DFT results

When TlLi2AsSe2S2 [Fmm2, No. 42] is calculated with DFT-HSE06, the calculated band gap is 1.98 eV.
When Br substituting for O in rutile VO2 [P42/mnm] (1 in 16) is calculated with r2SCAN+rVV10 (remark: doubtful: the cells may differ in a second way, such as a distortion that only some of them made, so their differences needn't come from the stated change), the density of states within about 0.4 eV of the Fermi level is 0.229 states/eV per atom.
When the (110) face of Zn4PdPt [C2/m, No. 12] (13.4 Å thick film) is calculated with optB86b-vdW, the density of states within about 0.2 eV of the Fermi level is 0.333 states/eV per atom.
We ran CAM-B3LYP on a neutral Zr interstitial (Zr_i) in ZrSnO3 [R-3, No. 148] (40-atom host supercell) and found that its calculated widest gap near the Fermi level is 3.637 eV and its calculated gap between filled and empty levels is 3.637 eV.
We ran DFT-r2SCAN on the (010) face of Ga4InAs4Sb [Cm, No. 8] (8.2 Å thick film) and found that its ionization energy is 5.08 eV.
When the (110) face of RhMo [P4/mmm, No. 123] (11.5 Å thick film) is calculated with PET-OMat-S (machine-learned potential), the surface energy is 2.71 J/m².
We ran DFT-PBEsol on a substitutional Se impurity at the I site (Se_I) in a sheet of ZrS2I2 (1 of 12 replaced) and found that its calculated gap between filled and empty levels is 0.362 eV.
When a freestanding sheet of WSSe [Pnnm, No. 58] (2L) is calculated with HSE06+D3, the electron affinity is 3.51 eV.
When a neutral As vacancy (V_As) (site 3 of 5) in Al7As5Sb2 [R3m, No. 160] (42-atom simulation cell, with respect to the elemental phases) is calculated with DFT-HSE06 (remark: doubtful: it includes the strain energy of another functional's geometry), the formation energy is 4.71 eV.
We ran DFT-HSE06 on a slab cut parallel to the (100) plane of AlNiCoRu (around 7 angstroms thick, outermost aluminum swapped out for iridium) (remark: doubtful) and found that its work function is 4.67 eV.
When the (110) face of Pt4Ta [I4/m, No. 87] (13.3 Å thick film) is calculated with DFT-r2SCAN, the calculated band gap is 0.00 eV.
We ran DFT-r2SCAN on a neutral Sn vacancy (V_Sn) in SnGe2STe2 [P3m1, No. 156] (24-atom host supercell) and found that its mean outward shift of the defect site's first shell of neighbours is 0.301 Å and its largest shift of a host atom is 0.441 Å.
When Sb substituting for Ca in CaMoO3 [Pnma] (25% Sb) is calculated with OFR2, the density of states within about 0.4 eV of the Fermi level is 0.488 states/eV per atom.
We ran DFT-PBEsol on a substitutional In impurity at the Sn site (In_Sn) (site 2 of 2) in Sn3Mg [I4/mmm, No. 139] (1 of 24 replaced) and found that its substitution energy is -0.05 eV.
When a freestanding sheet of BiSc2SbTe6 [Cm, No. 8] (2L) is calculated with HSE06+D3 (remark: doubtful), the ionization energy is 5.47 eV.
We ran SevenNet-l3i5 (machine-learned potential) on Zn4S3Te [I-42m] and found that its formation energy is -0.69 eV per atom.